Computed values

Formula, Space group, System, Theory, Lattice constant a [Å], Lattice constant c [Å], lab value
4H-ZnS, P6_3mc, biaxially strained by +1.6% in the (0001) plane, PBEsol, 3.847, 12.28, "unstrained ZnS (4H, P63mc): a = 3.814, c = 12.46 Å"